## intermetallic ZrCu$_{2}$Zn (Fm$\bar{3}$m, No. 225)
r²SCAN results
enthalpy of formation: -0.25 eV per atom

## CrTiN$_{2}$ (chromium titanium nitride) (R$\bar{3}$m, No. 166)
r²SCAN results
enthalpy of formation: -1.37 eV per atom

## intermetallic PaAu$_{3}$ (Fm$\bar{3}$m, No. 225)
r²SCAN results
enthalpy of formation: -0.41 eV per atom

## Ca$_{3}$Al$_{2}$As$_{4}$ (calcium aluminum arsenide) (C2/c, No. 15)
r2SCAN+rVV10 results
enthalpy of formation: -1.15 eV per atom

## intermetallic W$_{3}$Al (Pm$\bar{3}$n, No. 223)
r²SCAN results
enthalpy of formation: -0.08 eV per atom

## gamma-Y$_{2}$Si$_{2}$O$_{7}$ (P2$_{1}$/c, No. 14)
r²SCAN results
enthalpy of formation: -3.50 eV per atom

## Chevrel-phase Mo$_{3}$Te$_{4}$
r²SCAN results
enthalpy of formation: -0.30 eV per atom

## HfTa$_{2}$Se$_{6}$ (hafnium tantalum selenide) (C2/m, No. 12)
r2SCAN+rVV10 results
enthalpy of formation: -1.10 eV per atom